Calculated properties

| formula | space group | system | method | remark | formation energy relative to that of Hf's most stable site (extreme Co-rich limit, where a native defect costs no energy) [eV] | formation energy relative to that of Hf's most stable site (extreme Si-rich limit, where a native defect costs no energy) [eV] | formation energy relative to that of Hf's most stable site (chemical potentials midway between their two extremes) [eV] |
|---|---|---|---|---|---|---|---|
| CoSi2 | Fm-3m, No. 225 | off-center Hf_Co | RPBE | not checked against measurements | 1.95 | 0.91 | 1.36 |